First-principles data

| crystal | symmetry | system | method | remark | ΔE<sub>f</sub> [eV] |
|---|---|---|---|---|---|
| ordered MoS<sub>0.75</sub>Te<sub>1.25</sub> | Cm | neutral tellurium vacancy defect (VTe) (site 3 of 5), supercell size: 24 atoms, reference: pure elements | LDA | doubtful: it includes the strain energy of another functional's geometry | 3.09 |